DFT results

MgGa2HfO6 in R3, +2.4% uniaxial strain along [11-20], other dimensions held
functional: r²SCAN+D3(BJ)-ATM
calculated E_g (direct): 4.199 eV

Cd3Zn2STe4 in Cm, -1.2% biaxial strain in the (010) plane
functional: PBEsol+D3(BJ)
calculated E_g (direct): 0.709 eV

LiNO3 in R-3c
functional: hybrid DFT (HSE06)
calculated E_g (direct): 5.670 eV

GaAl2As3 in C2221, on the lattice of GaAl2P3
functional: evGW0@r²SCAN
calculated E_g (direct): 1.711 eV